Computed values

In4SSe3 [R3m], neutral In monovacancy (V_In) (site 4 of 4), vs. pure elements, 32 atoms/cell by r²SCAN+D3(BJ) => defect formation energy 2.79 eV
YZn4Zr [F-43m], neutral Zr monovacancy (V_Zr), vs. pure elements, 24 atoms/cell by DFT-PBEsol => defect formation energy 0.96 eV
Mo7Cr [R-3m], neutral Mo-on-Cr antisite, 32-atom cell, Cr-rich by SevenNet-l3i5 (machine-learned potential) => defect formation energy -0.02 eV
InN6Sc2Y3 [P2/m], neutral Sc-on-Y antisite (Sc_Y) (site 1 of 2), vs. pure elements, 24 atoms/cell by PET-MAD-S 1.6 (machine-learned potential) => defect formation energy -0.41 eV
BiLa2O5 [C2], neutral La monovacancy (V_La) (site 3 of 4), vs. pure elements, 32 atoms/cell by DFT-PBEsol (remark: doubtful: a reported test of magnetic order or of stability may not show what is said of it) => defect formation energy 11.49 eV
MgPd6W [P4/mmm], neutral Mg-on-W antisite (Mg_W), vs. pure elements, 32 atoms/cell by DFT-HSE06 (remark: doubtful: it includes the strain energy of another functional's geometry) => defect formation energy -2.54 eV
Ga3RuSr2 [P63/mmc], neutral Sr monovacancy (V_Sr), vs. pure elements, 36 atoms/cell by optB88-vdW (remark: doubtful: it includes the strain energy of another functional's geometry) => defect formation energy 1.52 eV
As3Ga6In2Sb5 [Fmm2], neutral Ga-on-In antisite (Ga_In), vs. pure elements, 32 atoms/cell by DFT-HSE06 (remark: doubtful: it includes the strain energy of another functional's geometry) => defect formation energy -0.10 eV
Ge2SiSn [P1], neutral Si-on-Ge antisite (Si_Ge) (site 6 of 8), vs. pure elements, 32 atoms/cell by PET-OMat-S (machine-learned potential) => defect formation energy 0.11 eV
PtAgBi2O6 [R3], neutral O vacancy (3-fold site), 30-atom cell, from the pure elements by DFT-HSE06 (remark: doubtful: it includes the strain energy of another functional's geometry) => defect formation energy 1.30 eV
HfInSe2 [R3m], neutral Hf monovacancy (V_Hf), vs. pure elements, 28 atoms/cell by AM05 (remark: doubtful: it includes the strain energy of another functional's geometry) => defect formation energy 2.83 eV
As6Ga7InP2 [P1], neutral Ga-on-P antisite (Ga_P) (site 2 of 2), vs. pure elements, 32 atoms/cell by DFT-PBEsol (remark: doubtful) => defect formation energy 1.90 eV
Mg2S4TeZn3 [Cm], neutral Cu interstitial (Cu_i), vs. pure elements, 30 atoms/cell by DFT-r2SCAN => defect formation energy 1.98 eV
Mo5N8V3 [P2/m], neutral N monovacancy (v_N) (site 3 of 4), vs. pure elements, 32 atoms/cell by DFT-r2SCAN => defect formation energy 2.74 eV
B6CaCr2 [Immm], neutral Cr monovacancy (V_Cr), vs. pure elements, 27 atoms/cell by r²SCAN+rVV10 (remark: doubtful: it includes the strain energy of another functional's geometry) => defect formation energy 2.92 eV
HfO6Pb2Sn [R3], neutral Pb monovacancy (V_Pb) (site 1 of 2), vs. pure elements, 30 atoms/cell by r²SCAN+rVV10 (remark: doubtful: it includes the strain energy of another functional's geometry) => defect formation energy 4.85 eV